Computed values

A metal with a share of the trapped electrons at an O vacancy (charge 0) in amorphous InGaZnO4 of low density (5.53 g/cm³) was studied in r²SCAN (remark: such values missed their lab check, which had only other elements; a learned potential made the glass; some sites may ionize in a larger cell; some sites include a lasting rearrangement of the glass), where its average absolute ¹¹⁵In quadrupole coupling constant C_Q over 26 sites occupied by In equals 266 MHz, its lowest absolute value of C_Q(¹¹⁵In) across 26 sites occupied by indium equals 91 MHz, its highest absolute value of C_Q(¹¹⁵In) across 26 sites occupied by indium equals 432 MHz and its 1σ width of the distribution of indium-115 quadrupolar coupling (C_Q) magnitudes over 26 In sites equals 85 MHz.
The metal atom (of those within 4 Å) whose 1s level changes most at an O vacancy (charge +2) in amorphous indium gallium zinc oxide with an atomic ratio of In:Ga:Zn = 5:1:6 was studied in LAK on r2SCAN geometries (remark: such values missed their lab check, which had only other elements; a learned potential made the glass; some sites aren't minima in HSE06; some sites include a lasting rearrangement of the glass), where its average absolute ¹¹⁵In quadrupole coupling constant C_Q over 14 sites occupied by In equals 285 MHz, its lowest absolute value of C_Q(¹¹⁵In) across 14 sites occupied by indium equals 73 MHz, its highest absolute value of C_Q(¹¹⁵In) across 14 sites occupied by indium equals 583 MHz, its 1σ width of the distribution of indium-115 quadrupolar coupling (C_Q) magnitudes over 14 In sites equals 124 MHz, its average absolute ¹¹⁵In quadrupole coupling constant C_Q for the 7 sites where In is bonded to 4 O equals 330 MHz and its average absolute ¹¹⁵In quadrupole coupling constant C_Q for the 6 sites where In is bonded to 5 O equals 238 MHz.
Within r²SCAN, the nearest metal to an H on metal at an O vacancy holding one H (charge -1; with two electrons trapped on metals) in amorphous indium gallium zinc oxide with an atomic ratio of In:Ga:Zn = 5:1:3 (remark: such values missed their lab check, which had only other elements; a learned potential made the glass; most sites may ionize in a larger cell; most sites are probably less stable than at charge +1) is found to have an average absolute ¹¹⁵In quadrupole coupling constant C_Q over 5 sites occupied by In of 257 MHz, a lowest absolute value of C_Q(¹¹⁵In) across 5 sites occupied by indium of 141 MHz, a highest absolute value of C_Q(¹¹⁵In) across 5 sites occupied by indium of 336 MHz and a 1σ width of the distribution of indium-115 quadrupolar coupling (C_Q) magnitudes over 5 In sites of 71 MHz.
Within HSE06 on r2SCAN geometries, the metal atom (of those within 4 Å) whose 1s level changes most at an O vacancy (charge +2) in amorphous indium gallium zinc oxide with an atomic ratio of In:Ga:Zn = 1:3:2 (remark: such values missed their lab check, which had only other elements; a learned potential made the glass; some sites include a lasting rearrangement of the glass) is found to have an average absolute ¹¹⁵In quadrupole coupling constant C_Q over 6 sites occupied by In of 221 MHz, a lowest absolute value of C_Q(¹¹⁵In) across 6 sites occupied by indium of 127 MHz, a highest absolute value of C_Q(¹¹⁵In) across 6 sites occupied by indium of 398 MHz and a 1σ width of the distribution of indium-115 quadrupolar coupling (C_Q) magnitudes over 6 In sites of 110 MHz.
The nearest metal to an H on metal at an O vacancy holding one H (charge -1; with two electrons trapped on metals) in a-InGaO (In:Ga = 3:1) was studied in HSE06 on r2SCAN geometries (remark: such values missed their lab check, which had only other elements; a learned potential made the glass; most sites may ionize in a larger cell; some sites aren't minima in HSE06; most sites are probably less stable than at charge +1), where its average absolute ¹¹⁵In quadrupole coupling constant C_Q over 7 sites occupied by In equals 312 MHz, its lowest absolute value of C_Q(¹¹⁵In) across 7 sites occupied by indium equals 80 MHz, its highest absolute value of C_Q(¹¹⁵In) across 7 sites occupied by indium equals 627 MHz, its 1σ width of the distribution of indium-115 quadrupolar coupling (C_Q) magnitudes over 7 In sites equals 175 MHz, its size of the quadrupole coupling C_Q of ¹¹⁵In, mean over the 3 sites where it's bonded to 4 O and 1 H equals 328 MHz and its size of the quadrupole coupling C_Q of ¹¹⁵In, mean over the 4 sites where it's bonded to 5 O and 1 H equals 299 MHz.
Within HSE06 on r2SCAN geometries, the nearest metal to an H on metal at an O vacancy holding one H (charge +1) in a-InGaO (In:Ga = 2:1) (remark: such values missed their lab check, which had only other elements; a learned potential made the glass; some sites include a lasting rearrangement of the glass) is found to have an average absolute ¹¹⁵In quadrupole coupling constant C_Q over 10 sites occupied by In of 172 MHz, a lowest absolute value of C_Q(¹¹⁵In) across 10 sites occupied by indium of 74 MHz, a highest absolute value of C_Q(¹¹⁵In) across 10 sites occupied by indium of 302 MHz, a 1σ width of the distribution of indium-115 quadrupolar coupling (C_Q) magnitudes over 10 In sites of 85 MHz, a size of the quadrupole coupling C_Q of ¹¹⁵In, mean over the 3 sites where it's bonded to 4 O and 1 H of 260 MHz and a size of the quadrupole coupling C_Q of ¹¹⁵In, mean over the 5 sites where it's bonded to 5 O and 1 H of 110 MHz.